Calculated properties

Crystal; Space group; Theory; Result
Nb₂Se; C2/m, No. 12; r²SCAN; "absorption cross section per particle volume (C_abs/V) for a small sphere immersed in water, 400 to 700 nm 13 μm²/μm³; absorption cross section per particle volume (C_abs/V) for a small sphere immersed in water, 700 to 1350 nm 4.7 μm²/μm³"
SrSmCuSe₃; Cmcm, No. 63; r2SCAN+rVV10; "conduction-band effective mass along a 0.35 m_0; electron effective mass along b 1.0 m_0; effective electron mass in the c direction 1.0 m_0"